With r2SCAN, we obtain for a (0001)-oriented rhombohedral Zr5C4O surface (space group R-3m) a CO adsorption energy (r2SCAN) of -1.721 eV.